Calculated properties

Q: What does LAK on r2SCAN geometries give for an O atom (bonded to 3 In and 1 Zn; 3.31 Å from the defect) at interstitial H (charge +1; as a hydroxyl; nearest metals Zn at 2.3 Å, In at 2.4 Å, In at 2.5 Å, Zn at 2.6 Å and In at 3.0 Å) in amorphous In-Ga-Zn oxide (In:Ga:Zn = 5:1:6) (remark: such values missed their lab check; a learned potential made the glass)?
A: The ¹⁷O QCC (C_Q) is -3.41 MHz.

Task: estimate the PBEsol ΔSCF on r2SCAN+rVV10 geometries result for a C atom (bonded to 3 H and In; one of 3 alike) of intact adsorbed InMe3 on Si(100)-(2×1), with one NH2 and one H on each dimer, and every NH2 on the same side of the row (coverage 0.85 per nm²) (remark: not checked against measurements).
Answer: C 1s core-level shift (CLS) referenced to C with 3 H and one In as bonded neighbors in the free TMIn molecule -2.05 eV

Q: What does r2SCAN meta-GGA give for ZrO2 (P42/nmc) (tetragonal structure, in tension along [001], other stresses relaxed)?
A: The minimum acoustic wave modulus ρv_min² (2.5% strain in tension) is 7.3 GPa.

Task: estimate the PBE0-D3(BJ) result for gaseous [BCl3]2.
Answer: molecular dipole 0.05 D, HOMO energy level -9.11 eV, calculated frontier orbital energy gap 7.23 eV, zero-point energy (ZPE) 41.6 kJ mol⁻¹, standard molar entropy S°_m(298 K) 455 J/(mol K) and harmonic frequency of the mode with the highest IR intensity 984 cm-1

Task: estimate the r2SCAN meta-GGA result for an O atom (bonded to 2 Ga and 1 Zn; 3.99 Å from the defect) at interstitial H (charge -1; as H on metal; nearest metals Zn at 1.8 Å, In at 1.9 Å, Ga at 2.7 Å, In at 3.2 Å and Ga at 3.2 Å) in amorphous In-Ga-Zn oxide (In:Ga:Zn = 1:3:2) (remark: not checked against measurements; a learned potential made the glass; usually not the lowest form at this charge; without the cell's charged background, about 0.2 eV higher per unit of positive charge; with the core hole its sign may differ).
Answer: initial-state ΔBE(O 1s) vs. the O mean in the defect-free film 0.23 eV and initial-state O 1s core-level binding energy shift relative to the same atom in the defect-free structure -0.04 eV

Task: estimate the r2SCAN on r2SCAN+rVV10 geometries result for a free-standing (100) film of 6 cation layers cut from polar orthorhombic (Pca21) HfO2 (polar axis c, with 1 NH3 taken up on each face per 25 Å² cell) (remark: not checked against measurements).
Answer: surface formation energy (mean of both faces, relative to the crystal and free NH3 at 0 K) 0.9 J m⁻², relative energy (references: bulk monoclinic P21/c and free NH3, 0 K) 308.9 meV per cation, total energy of the corresponding bulk phase relative to the bulk m-phase (P21/c) 61.7 meV per cation and adsorption energy per NH3 relative to the bare film (negative if favorable) -1.200 eV

Q: What does r2SCAN on HSE06 geometries give for aluminum incorporated on the silicon sublattice in alpha-quartz SiO2 (P3221) (charge 0, spin 1/2, about C1 symmetry, nucleus: O with 1 Si at 1.60 Å and 1 Al at 1.71 Å, 2.67 Å from the atom with the most spin) (remark: HSE06, which gave the structure, may spread the hole too far)?
A: The Voronoi atomic spin population ρ is 0.167 electrons.

Q: What does ωB97M-V/SMD//B3LYP-D4 with 12 explicit outer waters and a learned potential's vibrations give for the aqueous conversion of [Zn(H2P2O7)(H2O)4] (octahedral, singlet, ligand bound by 2 phosphoryl O, protonated at phosphoryl O ×2) to [Zn(H2P2O7)(H2O)5] (octahedral, singlet, ligand bound by 1 phosphoryl O, protonated at phosphoryl O ×2) (balanced by liquid water; ligand, in any protonation state: pyrophosphate) (remark: not checked against measurements; unsure by about 10 kJ/mol)?
A: The ΔG°(25 °C) is 8.0 kJ mol⁻¹.

Q: What does r2SCAN meta-GGA give for phosphorus incorporated on the silicon sublattice next to a carbon vacancy defect in 4H-SiC (4H polytype, charge +1, on the C site with 4 Si at 1.88 to 1.90 Å and the Si site with 4 C at 1.89 to 1.90 Å) (remark: such values missed their lab check)?
A: The ΔE_B(C 1s) relative to the perfect crystal (initial state, mean of 3 atoms 2.4 Å from the defect centre) is 0.84 eV and the ΔE_B(C 1s) relative to the perfect crystal (initial state, mean of 6 atoms 3.2 Å from the defect centre) is 0.71 eV.

Q: What does r2SCAN meta-GGA give for C54 TiSi2(001) with one adsorbed C atom per cell (157 Å² surface cell, with a the shortest axis and c the longest) (remark: the bare face reconstructs in this cell)?
A: The mean interatomic distance of bonded Si–C pairs linking added atoms and substrate is 1.78 Å and the mean interatomic distance of bonded Ti–C pairs linking added atoms and substrate is 2.31 Å.

Q: What does transition-state theory on r2SCAN+rVV10 give for the reaction Hf(NMe2)4 → HfC6H18N3* + C2H6N* (Hf(NMe2)4 = tetrakis(dimethylamido)hafnium) on Mo(110), with half a layer of O in threefold hollows (2×1) (1.12 nm² cell, gas at 10 Pa) (remark: this method missed its lab check on sticking probabilities; no saddle was found; the adsorbed molecule has a nearly broken bond; the product can fall back, so it assumes a further step that takes 1 s)?
A: The log₁₀ of the net reaction rate per surface site (s⁻¹) at 150 °C, side reactions ignored is 4.1, the log₁₀ of the net reaction rate per surface site (s⁻¹) at 250 °C, side reactions ignored is 4.1, the log₁₀ of the net reaction rate per surface site (s⁻¹) at 350 °C, side reactions ignored is 4.0 and the log₁₀ of the net reaction rate per surface site (s⁻¹) at 450 °C, side reactions ignored is 3.0.

Task: estimate the r2SCAN meta-GGA result for a Ga atom (bonded to 5 O; 3.19 Å from the defect) at interstitial H (charge -1; as H on metal; nearest metals In at 1.7 Å, Ga at 1.9 Å, Zn at 2.9 Å, Ga at 3.0 Å and Ga at 3.2 Å) in amorphous oxide with a metal composition of In:Ga:Zn = 3:1:2 (remark: such values missed their lab check; a learned potential made the glass; usually not the lowest form at this charge).
Answer: ⁷¹Ga quadrupolar coupling constant C_Q -17.5 MHz and quadrupole asymmetry parameter η 0.43